With r2SCAN meta-GGA, we obtain for LaYAgAl (#99) a N(E) within ~0.4 eV of EF of 0.660 states/eV per atom.
Calculations on a neutral Pt vacancy in CuPtSb (#216) (24-atom supercell) with HSE06 hybrid DFT yield a N(E) within ~0.4 eV of EF of 0.400 states/eV per atom.
With TM, we obtain for a neutral Ag vacancy (site 2 of 2) in MgAg6Bi (#187) (24-atom supercell) a N(E) within ~0.4 eV of EF of 0.339 states/eV per atom.
Calculations on Ag substituting for Pd (site 4 of 4) in Fe2Pd9Bi (P4/mmm) (1 in 18) with DFT (PBEsol) yield a N(E) within ~0.4 eV of EF of 0.863 states/eV per atom, a spin polarization near the Fermi level of -44.08 %, a net spin magnetization integrated over the cell of 17.5 Bohr magnetons and a largest on-site spin moment of 3.385 Bohr magnetons.
Calculations on a neutral Ar interstitial defect in AuAg (#164) (36-atom supercell) with r2SCAN meta-GGA (remark: doubtful) yield a N(E) within ~0.4 eV of EF of 0.293 states/eV per atom.
Calculations on IrRh2Ni5 (I4/mmm) with DFT (PBEsol) yield a N(E) within ~0.4 eV of EF of 1.650 states/eV per atom, a spin polarization near the Fermi level of -17.78 % and a largest on-site spin moment of 0.749 Bohr magnetons.
With r2SCAN+D3(BJ)-ATM, we obtain for a neutral O interstitial defect in AuCu2Sn3 (#164) (36-atom supercell) a N(E) within ~0.4 eV of EF of 0.322 states/eV per atom.
With vdW-DF-C09, we obtain for HfCoSi (#62) a N(E) within ~0.4 eV of EF of 0.681 states/eV per atom.
Calculations on Ti substituting for Fe in iron distannide (#140) (25% Ti doping) with DFT-LDA (remark: not the ground state) yield a N(E) within ~0.4 eV of EF of 0.711 states/eV per atom, a spin polarization near the Fermi level of -28.29 %, a net spin magnetization integrated over the cell of 3.306 Bohr magnetons and a largest on-site spin moment of 1.864 Bohr magnetons.
With r2SCAN meta-GGA, we obtain for a neutral Cu vacancy in Cu3Al (#194) (24-atom supercell) (remark: doubtful) a N(E) within ~0.4 eV of EF of 0.305 states/eV per atom.
Calculations on Ga substituting for B in AlB2-type vanadium diboride (substitution level 1/16) with DFT-LDA yield a N(E) within ~0.4 eV of EF of 0.421 states/eV per atom.
With PBEsol+SOC, we obtain for Pt substituting for Rh in Y3RhZn2 (#123) (substitution level 1/4) a N(E) within ~0.4 eV of EF of 0.708 states/eV per atom.